Calculated properties

## Au3In2 [P-3m1]
r2SCAN results
remark: elastically unstable
crystal density: 12.8 g/cm3

## Cu2AuZn [No. 25]
r2SCAN results
L* (CIELAB colour): 88
a* value: 5
CIE b*: 19
C*_ab: 20